Task: estimate the PBE+D3 result for Si$_{3}$N$_{2}$O$_{3}$ [Cmc2$_{1}$].
Answer: mean electron effective mass 0.59 electron masses

Q: What does r²SCAN give for HfZrO4 [P-4m2] (+2% uniaxial strain along [001])?
A: The mean electron effective mass is 0.98 electron masses.

Q: What does PBE give for Ag$_{2}$LiScF$_{6}$ [Fm-3m] (at a pressure of 6 GPa)?
A: The mean electron effective mass is 0.47 electron masses.

Q: What does r²SCAN give for BaAg$_{2}$O$_{2}$ [I4$_{1}$/amd]?
A: The mean electron effective mass is 0.89 electron masses.